DFT results

Y2Te3 (P-4m2); DFT (r2SCAN); enthalpy of formation: -1.6 eV/atom